According to r2SCAN meta-GGA, the (010) surface of orthorhombic Sr₂PdNiAs₄ (space group Amm2) (slab thickness = 11.1 Å) has a mean nearest-neighbor separation of 2.606 angstrom, a separation of the film's two opposite outermost atomic planes of 9.219 angstrom and a min. internuclear distance of 2.322 angstrom. According to DFT-LDA, a bismuth dopant on a selenium site (next to 4 Zn) in trigonal ordered Cd₀.₅Zn₀.₅S₀.₂₅Se₀.₇₅ (space group P3m1) (1 out of 12) (remark: doubtful: the moment doesn't fit the electron count, so bands are partly filled on this k-mesh) has a net magnetic moment of the simulation cell (spin only) of 0.557 μB and a largest atomic spin magnetic moment of 0.114 μB. At the MACE-MPA-0 (machine-learned potential) level, an iron dopant on a tin site in stannite-type Cu₂HgSnSe₄ (1 out of 4) shows a substitutional energy of 0.9 eV. At the DFT (PBEsol) level, the (10-10) surface of Sc2TiB6 (space group P6/mmm) (9.3 Å film) shows an average DOS within approximately ±0.2 eV of the Fermi level of 0.313 states/eV per atom. According to r²SCAN+SOC, a neutral palladium-on-aluminum antisite defect (13-fold site) in rhombohedral LaRuPd₂Al₄ (space group R3̄m) (supercell size: 32 atoms, reference: pure elements) (remark: doubtful: it includes the strain energy of another functional's geometry) has a formation energy of 1.4 eV. At the MS1 level, monoclinic ordered Sn₀.₂₅Ge₀.₅Si₀.₂₅Se₂ (space group P2) shows a cell volume per atom of 30 Å3/atom. According to optB88-vdW, Ga substituting for Ge in MnGeO3 (space group C2/c) (1 in 8) (remark: not the ground state) has a net magnetic moment of the simulation cell (spin only) of 39 μB and a largest atomic spin magnetic moment of 4.530 μB. At the vdW-DF level, MgIr2 (space group P63/mmc) shows an average DOS within approximately ±0.4 eV of the Fermi level of 0.727 states/eV per atom. According to DFT (PBEsol), the (112̄0) surface of hexagonal HfNiP (space group P6₃/mmc) (slab thickness = 7.4 Å) has a workfunction of 4.2 eV. According to vdW-DF-cx, a (001) thin film of IrSbAs (≈9-Å-thick layer, indices in the ordered crystal's lattice basis) has a workfunction of 4.6 eV. According to r2SCAN meta-GGA, a silicon dopant on a germanium site in orthorhombic Ca₂GeS₄ (space group Ama2) (1 out of 4) has a lattice parameter along the a axis of 9.526 angstrom, a lattice constant b of 9.902 angstrom, a c-axis lattice parameter of 6.866 angstrom, an average bond length at the dopant site (4 nearest neighbors) of 2.134 angstrom and a relative change in volume per atom of -0.583 %. At the DFT-LDA level, a neutral missing tellurium atom (next to 2 Pb and 4 Sn) in triclinic Pb₄Sn₃Te₇ (space group P1̄) (supercell size: 28 atoms, reference: pure elements) (remark: doubtful: it includes the strain energy of another functional's geometry) shows a formation energy of 2.3 eV.